We ran vdW-DF3-opt1 on Ca3Sn (10-11) (P63/m, hexagonal) (film 12.4 angstroms in thickness) (remark: doubtful: it includes the strain energy of another functional's geometry) and found that its E_surf is 0.9 J m⁻².